r2SCAN gives Cu2(PO4)F (C2/c) an electron DOS mass mde of 11 m_e, a CB effective density of states at 300 K of 9.6e+20 per cm³, a splitting between the lowest CB and the next like-spin CB of 0.07 eV, a valence-band hole effective mass of 18 m_e, a DOS effective mass m*_DOS (holes) of 15 m_e and an effective valence band density of states (300 K) of 1.4e+21 per cm³.